crystal; symmetry; system; functional; remark; mean phonon-defect scattering rate (0.5 THz) [ns⁻¹]; mean phonon-defect scattering rate (1 THz) [ns⁻¹]; mean phonon-defect scattering rate (1.5 THz) [ns⁻¹]; mean phonon-defect scattering rate (2 THz) [ns⁻¹]; mean phonon-defect scattering rate (3 THz) [ns⁻¹]; mean phonon-defect scattering rate (4 THz) [ns⁻¹]
rhombohedral ZnInGaO4; R3m; point defect Er_Zn, ordered model, q = +1, n_def = 1×10²⁰ cm⁻³, without phonon-carrier scattering; r²SCAN + T-matrix and Boltzmann transport; "this method missed its lab check on dopants that give free carriers; the defect's scattering is probably a little low; the real, disordered material conducts heat much less well"; 0.044; 0.88; 11; 87; 67; 46